First-principles data

1. ferroelectric o-phase (Pca21) Hf0.5Zr0.5O2 (001) layer between two grounded Pt (110) contacts, 8 cation planes thick, ordered alloy, fcc Pt strained to fit the film, abrupt single-domain model, polarization counted from cubic fluorite: r2SCAN+rVV10 (remark: not checked against measurements) bulk-averaged out-of-plane polar cation–anion offset Δz_bulk 0.29 Å
2. wurtzite Al0.67Sc0.33N(0001) capacitor with short-circuited Pt(111) electrodes, 8 cation planes thick, ordered alloy with zigzag chains of the rarer cation, fcc Pt strained to fit the film, abrupt single-domain model, with Si in place of all the outermost cations at its top interface, polarized toward the top interface: r2SCAN+rVV10 (remark: not checked against measurements) bulk-averaged out-of-plane polar cation–anion offset Δz_bulk 0.50 Å
3. wurtzite Al0.67Sc0.33N(0001) capacitor with short-circuited Al(111) electrodes, 8 cation planes thick, ordered alloy with zigzag chains of the rarer cation, fcc Al strained to fit the film, abrupt single-domain model, with 1/3 N added for each outermost cation at its top interface, polarized toward the top interface: r2SCAN+rVV10 (remark: not checked against measurements) bulk-averaged out-of-plane polar cation–anion offset Δz_bulk 0.50 Å
4. shorted MIM structure with TiN(001) plates and a (001)-oriented P4mm BaTiO3 insulator, 16 cation planes thick, ending in TiO2 below and BaO above, rock-salt TiN strained to fit the film, abrupt single-domain model, polarized away from the top interface: r2SCAN+rVV10 (remark: not checked against measurements) bulk-averaged out-of-plane polar cation–anion offset Δz_bulk 0.14 Å
5. wurtzite AlN(0001) capacitor with short-circuited Pt(111) electrodes, 12 cation planes thick, fcc Pt strained to fit the film, abrupt single-domain model: r2SCAN+rVV10 (remark: not checked against measurements) bulk-averaged out-of-plane polar cation–anion offset Δz_bulk 0.59 Å
6. wurtzite GaN(0001) capacitor with short-circuited Ta(110) electrodes, 8 cation planes thick, bcc Ta strained to fit the film, single domain: r2SCAN+rVV10 (remark: not checked against measurements) bulk-averaged out-of-plane polar cation–anion offset Δz_bulk 0.64 Å
7. shorted thin-film capacitor of wurtzite-structured Al0.67Sc0.33N(0001) with V-terminated VN(111) as top and bottom electrodes, 8 cation planes thick, ordered alloy with zigzag chains of the rarer cation, rock-salt VN strained to fit the film, abrupt single-domain model: r2SCAN+rVV10 (remark: not checked against measurements) bulk-averaged out-of-plane polar cation–anion offset Δz_bulk 0.50 Å
8. ferroelectric o-phase (Pca21) HfO2 (001) layer between two grounded Ru (0001) contacts, 8 cation planes thick, hcp Ru strained to fit the film, abrupt single-domain model, polarization counted from cubic fluorite: r2SCAN+rVV10 (remark: not checked against measurements) bulk-averaged out-of-plane polar cation–anion offset Δz_bulk 0.29 Å
9. a shorted capacitor of polar (Pca21) HfO2 (001) between Ni-ended NiSi2(001) electrodes, 8 cation planes thick, fluorite-type NiSi2 strained to fit the film, abrupt single-domain model, polarization counted from cubic fluorite: r2SCAN+rVV10 (remark: not checked against measurements) bulk-averaged out-of-plane polar cation–anion offset Δz_bulk 0.29 Å
10. short-circuited Al(001)/PbZr0.5Ti0.5O3(001)/Al(001) capacitor with a tetragonal P4mm film, 17 cation planes thick, ending in PbO, ordered alloy, fcc Al strained to fit the film, abrupt single-domain model: r2SCAN+rVV10 (remark: not checked against measurements) bulk-averaged out-of-plane polar cation–anion offset Δz_bulk 0.42 Å
11. short-circuited Pt(001)/BaTiO3(001)/Pt(001) capacitor with a tetragonal P4mm film, 17 cation planes thick, ending in BaO, at -3% biaxial strain, fcc Pt strained to fit the film, single domain: r2SCAN+rVV10 (remark: not checked against measurements) bulk-averaged out-of-plane polar cation–anion offset Δz_bulk 0.24 Å
12. a shorted capacitor of wurtzite Zn0.67Mg0.33O (0001) between N-ended NbN(111) electrodes, 8 cation planes thick, ordered alloy with zigzag chains of the rarer cation, rock-salt NbN strained to fit the film, abrupt single-domain model: r2SCAN+rVV10 (remark: not checked against measurements) bulk-averaged out-of-plane polar cation–anion offset Δz_bulk 0.61 Å
13. shorted FeCAP made of (001)-oriented Pca21 Hf0.5Zr0.5O2 and (111)-oriented, niobium-terminated NbN electrodes, 8 cation planes thick, ordered alloy, rock-salt NbN strained to fit the film, abrupt single-domain model, polarization counted from cubic fluorite: r2SCAN+rVV10 (remark: not checked against measurements) bulk-averaged out-of-plane polar cation–anion offset Δz_bulk 0.29 Å
14. ferroelectric o-phase (Pca21) HfO2 (001) layer between two grounded Pd (111) contacts, 8 cation planes thick, fcc Pd strained to fit the film, abrupt single-domain model, polarization counted from cubic fluorite: r2SCAN+rVV10 (remark: not checked against measurements) bulk-averaged out-of-plane polar cation–anion offset Δz_bulk 0.29 Å
15. a shorted capacitor of polar (Pca21) Hf0.5Zr0.5O2 (001) between O-ended IrO2(100) electrodes, 4 cation planes thick, ordered alloy, rutile IrO2 strained to fit the film, abrupt single-domain model, polarization counted from cubic fluorite, polarity named as it started: r2SCAN+rVV10 (remark: not checked against measurements) bulk-averaged out-of-plane polar cation–anion offset Δz_bulk 0.29 Å
16. a shorted capacitor of wurtzite AlN (0001) between TiN(110) electrodes, 8 cation planes thick, rock-salt TiN strained to fit the film, abrupt single-domain model: r2SCAN+rVV10 (remark: not checked against measurements) bulk-averaged out-of-plane polar cation–anion offset Δz_bulk 0.59 Å